Calculated properties

hexagonal InSnSb (P6_3mc, #186), +2.4% uniaxial strain along [0001] by HSEsol+SOC -> calculated band gap 0.00 eV
RuRh2Al3 (P4/mmm), on the lattice of RuCo2Al3 by r²SCAN+rVV10+SOC -> calculated band gap 0.00 eV
Li2AcBSeS3 (Cm) by DFT (r2SCAN) -> calculated band gap 2.13 eV
orthorhombic TaW3Ag2 (Cmmm, #65) by r²SCAN+rVV10 -> calculated band gap 0.00 eV